the reaction SiF2N(CH3)2* → N(CH3)2* + SiF2* on Si-terminated NiSi2(111) | rev-vdW-DF2 | length of the breaking N-Si bond in the transition state: 3.03 angstrom | imaginary frequency of the transition state (magnitude, rigid slab): 24 cm⁻¹ | Bader charge on the adsorbate in the transition state (net): -0.65 e | ZPVE correction to the forward barrier height: -0.05 eV
reaction Si(CH3)(N(C(CH3)(NCH3))(CH3))* → Me-amd* + SiCH3* on Ni(111), Me-amd: N,N'-dimethylacetamidinate | rev-vdW-DF2 | length of the breaking N-Si bond in the transition state: 2.49 angstrom | imaginary frequency of the transition state (magnitude, rigid slab): 148 cm⁻¹ | Bader charge on the adsorbate in the transition state (net): 0.28 e | ZPVE correction to the forward barrier height: -0.03 eV
the reaction SiCl2N(C(CH3)(NCH(CH3)2))(CH(CH3)2)* → iPr-amd* + SiCl2* on Si-terminated CoSi2(111), iPr-amd: N,N'-diisopropylacetamidinate | rev-vdW-DF2 | length of the breaking N-Si bond in the transition state: 2.51 angstrom | imaginary frequency of the transition state (magnitude, rigid slab): 110 cm⁻¹ | Bader charge on the adsorbate in the transition state (net): -0.53 e | ZPVE correction to the forward barrier height: -0.03 eV
SiIN(CH3)2* → N(CH3)2* + SiI* on Si-terminated NbSi2(10-12) | rev-vdW-DF2 | length of the breaking N-Si bond in the transition state: 2.72 angstrom | imaginary frequency of the transition state (magnitude, rigid slab): 121 cm⁻¹ | Bader charge on the adsorbate in the transition state (net): -0.90 e | ZPVE correction to the forward barrier height: -0.05 eV
splitting of SiFN(CH3)2* into N(CH3)2* and SiF* on the tetragonal MoSi2(112) surface with silicon as the outermost layer | rev-vdW-DF2 | length of the breaking N-Si bond in the transition state: 2.50 angstrom | imaginary frequency of the transition state (magnitude, rigid slab): 59 cm⁻¹ | Bader charge on the adsorbate in the transition state (net): -0.73 e | ZPVE correction to the forward barrier height: -0.04 eV
the reaction SiN(CH3)2* + H* → HN(CH3)2* + Si* on Si-terminated C54-TiSi2(111) | rev-vdW-DF2 (remark: the saddle is only one stage's, and another may be higher; DFT didn't follow the whole path) | length of the breaking N-Si bond in the transition state: 1.86 angstrom | transition-state N–H distance for the bond being formed: 1.56 angstrom | imaginary frequency of the transition state (magnitude, rigid slab): 952 cm⁻¹ | Bader charge on the adsorbate in the transition state (net): -0.23 e | ZPVE correction to the forward barrier height: -0.06 eV
SiCl2N(C(CH3)(NCH(CH3)2))(CH(CH3)2)* → iPr-amd* + SiCl2* on the Ni-terminated δ-Ni2Si(100) surface (axes b < a < c), iPr-amd: N,N'-diisopropylacetamidinate | rev-vdW-DF2 | length of the breaking N-Si bond in the transition state: 2.28 angstrom | imaginary frequency of the transition state (magnitude, rigid slab): 92 cm⁻¹ | Bader charge on the adsorbate in the transition state (net): -0.13 e | ZPVE correction to the forward barrier height: -0.02 eV
SiClN(CH3)2* → N(CH3)2* + SiCl* on Si-terminated Mo3Si(110) | rev-vdW-DF2 | length of the breaking N-Si bond in the transition state: 3.10 angstrom | imaginary frequency of the transition state (magnitude, rigid slab): 57 cm⁻¹ | Bader charge on the adsorbate in the transition state (net): -0.93 e | ZPVE correction to the forward barrier height: -0.04 eV
elementary step *SiCl2N(C(CH3)(NCH(CH3)2))(CH(CH3)2) → *iPr-amd + *SiCl2 on NiSi(111) (Ni/Si-terminated), iPr-amd: N,N'-diisopropylacetamidinate | rev-vdW-DF2 | length of the breaking N-Si bond in the transition state: 2.40 angstrom | imaginary frequency of the transition state (magnitude, rigid slab): 157 cm⁻¹ | Bader charge on the adsorbate in the transition state (net): -0.63 e | ZPVE correction to the forward barrier height: -0.02 eV
the reaction SiN* → N* + Si* on Ru(10-15) | rev-vdW-DF2 | length of the breaking N-Si bond in the transition state: 2.58 angstrom | imaginary frequency of the transition state (magnitude, rigid slab): 164 cm⁻¹ | Bader charge on the adsorbate in the transition state (net): -0.35 e | ZPVE correction to the forward barrier height: -0.03 eV
the reaction SiCl3N(CH3)2* → N(CH3)2* + SiCl3* on Si-terminated TaSi2(10-12) | rev-vdW-DF2 | length of the breaking N-Si bond in the transition state: 2.43 angstrom | imaginary frequency of the transition state (magnitude, rigid slab): 110 cm⁻¹ | Bader charge on the adsorbate in the transition state (net): -1.08 e | ZPVE correction to the forward barrier height: -0.06 eV
SiCl2N(CH3)2* → N(CH3)2* + SiCl2* on TiSi(210) (Si-term., b < c < a) | rev-vdW-DF2 | length of the breaking N-Si bond in the transition state: 3.14 angstrom | imaginary frequency of the transition state (magnitude, rigid slab): 21 cm⁻¹ | Bader charge on the adsorbate in the transition state (net): -0.83 e | ZPVE correction to the forward barrier height: -0.06 eV